First-principles data

At the OFR2 level, AsGa2N (Pmc21) shows an electronic density of states near the Fermi level (within about 0.4 eV) of 0.047 states/eV per atom.
At the LDA level, Fe_Cu (next to 12 Cu) in Al2CoCu4 (R-3m) (with 25% iron) shows an electronic density of states near the Fermi level (within about 0.4 eV) of 0.731 states/eV per atom, a spin polarization ratio near the Fermi energy of -26.85 %, a total spin moment per cell of 2.952 μ_B and a highest spin magnetic moment among all atomic sites of 2.582 μ_B.
According to LDA, ruthenium triiodide (P63/mcm) (remark: doubtful: the cell's symmetry or starting geometry may have kept it from a lower structure) has an electronic density of states near the Fermi level (within about 0.4 eV) of 0.904 states/eV per atom.
At the r²SCAN level, Mo7Nb4PbTi4 (Cmmm) (dopant pair: middle) shows an electronic density of states near the Fermi level (within about 0.4 eV) of 0.923 states/eV per atom.
According to HSE, F_C in CGaMo2 (R3m) (1 out of 7) has an electronic density of states near the Fermi level (within about 0.4 eV) of 0.395 states/eV per atom.
At the r²SCAN level, BaSr2V3O9 (P-3m1) (remark: doubtful: the cells may be in different spin or electronic states, so their differences needn't come from the stated change) shows an electronic density of states near the Fermi level (within about 0.4 eV) of 0.359 states/eV per atom.
At the r²SCAN level, neutral Hf_Fe in Co2FeHf3 (P-3m1) (supercell size: 36 atoms) shows an electronic density of states near the Fermi level (within about 0.4 eV) of 0.520 states/eV per atom, a spin polarization ratio near the Fermi energy of 40.64 %, a total spin moment per cell of 14.2 μ_B and a highest spin magnetic moment among all atomic sites of 1.340 μ_B.
According to r²SCAN, Ca2LaMg3 (P4/mmm) has an electronic density of states near the Fermi level (within about 0.4 eV) of 0.918 states/eV per atom.